| compound | case | method | remark | G(reactant complex) − G(separated reactants) at 25 °C [kJ/mol] | G(intermediate) − G(separated reactants) with the bond still intact at 25 °C [kJ/mol] | ΔG‡ of TS2 measured from the separated reactants at 25 °C (Si–O formation with Si–Si and O–O scission) [kJ/mol] | relative Gibbs energy of the post-reaction complex (25 °C, separated reactants as zero) [kJ/mol] |
|---|---|---|---|---|---|---|---|
| Si–Si oxidation in Si(OH)₃–SiH₂F (Si cluster model) by CH3COOOH(aq) | with 3 extra water molecules treated explicitly, 1 mol L⁻¹ etchant, oxidation via a multistep mechanism | PBE0-D3(BJ)/SMD//B3LYP-D4 | this method missed its lab check | 15.2 | 26.0 | 47.6 | -547.9 |